| Crystal | Space group | Case | Method | Remark | Result |
|---|---|---|---|---|---|
| the reaction AlH3* + ScBr3* → AlH3Br* + ScBr2* on Al/Sc-terminated Al3Sc(111) | - | - | rev-vdW-DF2 | this method puts whole depositions too far uphill | ΔEr (each adsorbed species calculated separately) 1.16 eV |
| cubic Al1 Ni1 | Pm-3m, cubic | vanadium dopant on an Al site | r2SCAN | not checked against measurements | relative formation energy of V (most stable site = 0) under extreme Ni-rich conditions, at which a native defect forms at no energy cost 0.00 eV; relative formation energy of V (most stable site = 0) under extreme Al-rich conditions, at which a native defect forms at no energy cost 0.63 eV; formation energy above that of the most favorable V site, for chemical potentials at the middle of their allowed range 0.00 eV |
| clean Si(001)-(2×1) with one top-layer Sb neighbour that is not bonded to the reaction site, at the nearest like site | - | reaction PH3(g) → PH2* + H* (dissociative adsorption) at the two atoms of one dimer (bare Si and bare Si), 2.36 nm² cell | RPBE//r2SCAN+rVV10 | not checked against measurements; the adsorbed state is at another site | E_ads before reaction (negative = bound) -0.71 eV |
| underdense amorphous InGaZnO4 of density 5.53 g/cm³ | - | O atom (bonded to 2 In and 1 Zn; 3.09 Å from the defect) at an O vacancy (charge 0; the missing O was bonded to 3 In and 1 Zn; nearest metals In at 1.7 Å, Zn at 2.0 Å, In at 2.5 Å, In at 2.9 Å and In at 2.9 Å) | r2SCAN | such values missed their lab check; a learned potential made the glass | ¹⁷O quadrupolar coupling constant C_Q 5.78 MHz; η (EFG) 0.40 |